Computed values

When FeP<sub>3</sub>O<sub>9</sub> in P2<sub>1</sub>2<sub>1</sub>2<sub>1</sub> is calculated with r2SCAN+U, the iron 3d occupation number per atom is 5.6, the Fe 3d-band center vs. VBM (occupied states) is -5.48 eV, the phosphorus 3p occupation number per atom is 1.1, the P 3p-band center vs. VBM (occupied states) is -5.66 eV, the oxygen 2p occupation number per atom is 5.0 and the O 2p-band center vs. VBM (occupied states) is -2.85 eV.
When thortveitite-type Mg<sub>2</sub>As<sub>2</sub>O<sub>7</sub> is calculated with HSE06, the calculated lowest direct bandgap is 5.52 eV and the calculated E<sub>g</sub> (with SOC) is 5.52 eV.
We ran r2SCAN on Ca<sub>2</sub>Pt<sub>4</sub>Sn<sub>3</sub>Bi in P-4m2 and found that its Fermi-level DOS projected onto Ca 3d orbitals (per eV per Ca atom) is 0.32, its Fermi-level DOS projected onto Pt 5d orbitals (per eV per Pt atom) is 0.29, its Fermi-level DOS projected onto Sn 5s orbitals (per eV per Sn atom) is 0.074, its Fermi-level DOS projected onto Sn 5p orbitals (per eV per Sn atom) is 0.50, its Fermi-level DOS projected onto Bi 6s orbitals (per eV per Bi atom) is 0.079 and its Fermi-level DOS projected onto Bi 6p orbitals (per eV per Bi atom) is 0.28.
When BaSn<sub>5</sub> in P6/mmm is calculated with r2SCAN, the Drude plasma frequency is 6.53 eV, the rms electron group velocity at E<sub>F</sub> is 10.8 ×10⁵ m/s, the ρλ is 13.2 ×10⁻¹⁶ Ω m², the ħω_p,min is 3.20 eV, the largest principal value of ω<sub>p</sub> is 7.68 eV and the resistivity–mean free path product along the best axis is 9.98 ×10⁻¹⁶ Ω m².
We ran r2SCAN on La<sub>4</sub>ScZn<sub>5</sub> in P4/mmm (remark: metallic, and in good metals electrons carry most of the heat) and found that its bulk/shear modulus ratio is 2.27, its speed of longitudinal sound waves is 3.65 km/s, its S-wave velocity V<sub>S</sub> is 1.92 km/s, its average sound velocity is 2.15 km/s, its Debye temperature (Θ<sub>D</sub>) is 220 K and its minimum phonon thermal conductivity is 0.49 W/(m·K).
We ran r2SCAN on WMo<sub>3</sub> in P4/mmm and found that its atomic volume is 15.7 A^3/atom.
We ran r2SCAN shifted to the HSE06 gap on Cd(HF<sub>2</sub>)<sub>2</sub> in Fddd and found that its real part of the refractive index for E ∥ a at 589 nm is 1.50, its real part of the refractive index for E ∥ b at 589 nm is 1.48 and its n<sub>c</sub>(589 nm) is 1.44.
When Rb3KAg2Sb2 in Pm is calculated with r2SCAN+rVV10, the antimony 5s occupation number per atom is 1.7, the Sb 5s-band center vs. VBM (occupied states) is -8.09 eV, the antimony 5p occupation number per atom is 4.5 and the Sb 5p-band center vs. VBM (occupied states) is -0.84 eV.
When BiMnF<sub>5</sub> in C2/c is calculated with r2SCAN+U, the d<sub>NN</sub>(Mn–F) is 2.12 Å and the d<sub>NN</sub>(Bi–F) is 2.19 Å.
When Na2LaTcN4 in Pmn21 is calculated with r2SCAN, the electron effective mass m* is 2.30 m₀.
When PtIn2 in Fm-3m is calculated with r2SCAN, the Drude plasma frequency is 8.03 eV, the rms electron group velocity at E<sub>F</sub> is 12.1 ×10⁵ m/s and the ρλ is 9.48 ×10⁻¹⁶ Ω m².
We ran r2SCAN on PdZnIn in Cmcm and found that its ε<sub>2</sub> at 3 eV excluding the intraband (Drude) term is 12 and its ε<sub>2</sub> at 5 eV excluding the intraband (Drude) term is 6.5.